Computed values

C6H6N2O2 (Pna21, orthorhombic)
functional: DSH
computed E_gap: 5.52 eV

ordered Sn0.5Ge0.5Sc2S4 (R3m, rhombohedral), lattice fixed to that of SnGeSc4Se8
functional: mBJ
computed E_gap: 1.68 eV

CoRuP2 (P21/m, monoclinic), ε_[010] = +1%, uniaxial
functional: GGA-PBEsol
computed E_gap: 0.00 eV

Th3P4-type U3Sb4
functional: HSE
computed E_gap: 0.00 eV

BaSCl (C2/m)
functional: M11-L
computed E_gap: 2.12 eV

cadmium metavanadate (Amm2, orthorhombic)
functional: HSE
computed E_gap: 3.41 eV

Fe6AlSi (P4/mmm, tetragonal)
functional: r²SCAN-L
computed E_gap: 0.00 eV

Pt5Li (P4/mmm, tetragonal), lattice fixed to that of Pt5Cu
functional: HSE
computed E_gap: 0.00 eV

CdGeO3 (R-3c)
functional: HSE
computed E_gap: 2.87 eV

ordered Mg0.5Cd0.25Zn0.25O (Pm, monoclinic)
functional: GW (G0W0 from PBE)
computed E_gap: 2.85 eV

HfFe5 (F-43m, cubic), (001)-plane biaxial strain: -1%
functional: r²SCAN
computed E_gap: 0.00 eV

Sb6TeO12 (R-3, rhombohedral)
functional: HSE
computed E_gap: 4.03 eV

Sn3PbTe4 (Pm-3m, cubic)
functional: optB88-vdW
remark: doubtful: the gap is so narrow that the bands may be crossed or inverted
computed E_gap: 0.10 eV

C3H5P3O8 (Cmc21, orthorhombic)
functional: HSE06+D3(BJ)
computed E_gap: 6.78 eV

Y2NiPdSn (Imm2, orthorhombic)
functional: GGA-PBEsol
computed E_gap: 0.00 eV

CuAuSn (I4/mmm, tetragonal), (001)-plane biaxial strain: +3%
functional: HSE12s
computed E_gap: 0.00 eV

CdIn4Se7 (C2/c, monoclinic), lattice fixed to that of CdGa4Se7
functional: r²SCANh
computed E_gap: 1.47 eV

CuPt-ordered InP0.5As0.5
functional: r²SCAN
computed E_gap: 0.47 eV

ordered In0.625Ga0.375Te0.5Se0.5 (P3m1, trigonal), (0001)-plane biaxial strain: -1%
functional: r²SCAN+D3(BJ)
computed E_gap: 0.50 eV

Sc5AlN6 (P4/mmm, tetragonal)
functional: PBEsol0
computed E_gap: 1.63 eV

HfZrVSe6 (P3m1, trigonal)
functional: GGA-PBEsol
computed E_gap: 0.00 eV

RbLiWO4 (P63, hexagonal), lattice fixed to that of RbLiCrO4
functional: GGA-PBEsol
computed E_gap: 4.86 eV

TiRh7 (Fm-3m), +2% biaxial strain in the (110) plane
functional: r²SCAN
computed E_gap: 0.00 eV

TaPd7 (Fm-3m, cubic)
functional: revTPSS
computed E_gap: 0.00 eV

C6H4N2O4 (P21/c, monoclinic), 4.5 GPa
functional: HSE06+D3
computed E_gap: 3.08 eV

Au5ScS4 (P-1, triclinic)
functional: evGW0@r²SCAN
computed E_gap: 0.94 eV

C12H6N2O2S (P21/c, monoclinic), 2 GPa
functional: r²SCAN+D4
computed E_gap: 1.98 eV

Hf2CoNiSi4 (Pm, monoclinic)
functional: HSE
computed E_gap: 0.00 eV

HfSnO4 (Pmn21)
functional: r²SCAN+rVV10
computed E_gap: 3.10 eV

NiN4H6O4 (C2/m, monoclinic), 2 GPa
functional: HSE
computed E_gap: 3.23 eV

A15 niobium-germanium
functional: WC
computed E_gap: 0.00 eV
experimental value: band gap = 0 eV (A15, a metal, no gap)

C8H6Se2 (P21/c, monoclinic), lattice fixed to that of C8H6S2
functional: TPSSh
computed E_gap: 2.90 eV